- AsP₃ (Pm), freestanding sheet, 1L: SCAN+rVV10 (remark: doubtful) conduction band minimum below the vacuum level 4.0 eV
- ZnCd₄S₅, (010) slab, approximately 10 Å thick, {110} in cubic notation: DFT-HSE06 IP 6.6 eV
- Sr₂Ca₂Mg₂P₂BiSb (Cm): HSE12s calculated band gap Eg 1.3 eV
- (110) AuPd₄Nb₅ surface (P4/mmm), slab thickness = 7.9 Å: BEEF-vdW calculated band gap Eg 0.0 eV